Computed values

Calculations on Y2Zr2PbSb [Imma] with vdW-DF-C09 (remark: doubtful: it includes the strain energy of another functional's geometry) yield an energy of mixing from YZrPb and YZrSb in the P4/nmm structure of -0.200 meV/atom.